We ran r2SCAN on W3GeSi5 (Fmm2) (under an applied pressure of 16 GPa) (remark: doubtful: the average over energy may be far from the value at the Fermi level itself, and can even change the other way) and found that its density of states within about 0.2 eV of the Fermi level is 0.067 states/eV per atom. We ran revTPSS on WVS2Se2 (P3m1) (+2.4% biaxial strain in the (0001) plane) and found that its density of states within about 0.2 eV of the Fermi level is 0.272 states/eV per atom, its spin polarisation near the Fermi level is -57.86 % and its largest spin moment on one atom is 0.833 μB. When TiRu2SrO6 (P4/mmm) is calculated with r2SCAN, the density of states within about 0.2 eV of the Fermi level is 0.504 states/eV per atom, the spin polarisation near the Fermi level is -15.62 % and the largest spin moment on one atom is 1.149 μB. When B2NAs (P-3m1) is calculated with rVV10, the density of states within about 0.2 eV of the Fermi level is 0.100 states/eV per atom. We ran PBEsol on B2NSb (Cm) and found that its density of states within about 0.2 eV of the Fermi level is 0.267 states/eV per atom and its mean Fermi velocity is 6.747 10⁵ m/s. We ran r2SCAN on Mo2WC3 (P-6m2) and found that its density of states within about 0.2 eV of the Fermi level is 0.180 states/eV per atom, its shear modulus (Hill average) is 267.0 GPa, its Young's modulus (Hill average) is 647.9 GPa, its elastic constant C11 is 674.0 GPa, its elastic constant C12 is 228.2 GPa and its elastic constant C13 is 169.1 GPa. When HgPbTe2 (R-3m) is calculated with rSCAN, the density of states within about 0.2 eV of the Fermi level is 0.310 states/eV per atom and the mean Fermi velocity is 5.978 10⁵ m/s. When Ga2PSb (P3m1) is calculated with AM05 (remark: doubtful), the density of states within about 0.2 eV of the Fermi level is 0.044 states/eV per atom. We ran r2SCAN on Pd2Cu2InSnBi2 (P3m1) and found that its density of states within about 0.2 eV of the Fermi level is 0.342 states/eV per atom. We ran LAK on NiPdGe2 (P2_1/m) (-0.75% uniaxial deformation along [010]) and found that its density of states within about 0.2 eV of the Fermi level is 0.324 states/eV per atom. We ran RPBE+SOC on a sheet of Pt3Se4Te2 and found that its density of states within about 0.2 eV of the Fermi level is 0.287 states/eV per atom. When SnAuNi2 (P4/mmm) ((001) in-plane biaxial strain of +3.6%) is calculated with r2SCAN, the density of states within about 0.2 eV of the Fermi level is 0.471 states/eV per atom, the mean Fermi velocity is 4.509 10⁵ m/s, the energy relative to the unstrained cell is 9.457 meV/atom and the mean in-plane stress, positive in tension is 2.789 GPa.